When rhombohedral Ga5P3As2 in R3m is calculated with PET-MAD-S 1.6 (machine-learned potential), the bulk modulus B is 72 GPa.

We ran PET-OMat-S (machine-learned potential) on trigonal FePtNi2 in P-3m1 and found that its bulk modulus B is 200 GPa.

When Sr3ZnFe2O6 in P4/mmm is calculated with SevenNet-l3i5 (machine-learned potential), the bulk modulus B is 94 GPa.

When orthorhombic MnFe2Co2 in Fmmm is calculated with MACE-MPA-0 (machine-learned potential) (remark: doubtful: it relaxed to a cell whose proportions differ from the given one's by over 8%), the bulk modulus B is 158 GPa.

We ran GFN1-xTB (tight binding) on monoclinic NaAg4I5 in C2/m and found that its bulk modulus B is 47 GPa.

We ran DFT-PBEsol on NaCl-type magnesium telluride and found that its bulk modulus B is 50 GPa.

When GaAs (F-43m) is measured, the bulk modulus is 75 GPa (cubic). When gallium arsenide is calculated with DFT-PBEsol, the bulk modulus B is 70 GPa.

We ran PET-OMat-S (machine-learned potential) on monoclinic W2MoCrN4 in Cm and found that its bulk modulus B is 341 GPa.

When tetragonal TiNbRu2 in P4/mmm is calculated with PET-OMat-S (machine-learned potential), the bulk modulus B is 217 GPa.

When monoclinic VPdTe2S2 in P2/m is calculated with PET-OMat-S (machine-learned potential), the bulk modulus B is 33 GPa.

We ran SevenNet-l3i5 (machine-learned potential) on Mg7S3Se2Te2 in Imm2 and found that its bulk modulus B is 43 GPa.

When hexagonal Al2SeS in P6_3mc is calculated with PBE+D3(BJ), the bulk modulus B is 33 GPa.

When Au3Cu5In8 in P-3m1 is calculated with SevenNet-0 (machine-learned potential), the bulk modulus B is 68 GPa.

We ran MACE-MPA-0 (machine-learned potential) on monoclinic Hf4CoCu in C2/m and found that its bulk modulus B is 118 GPa.

When tetragonal LaZn2SnAs in P4/nmm is calculated with PET-OMat-S (machine-learned potential), the bulk modulus B is 61 GPa.

When cubic potassium cadmium trichloride in Pm-3m is calculated with r²SCAN+rVV10, the bulk modulus B is 39 GPa.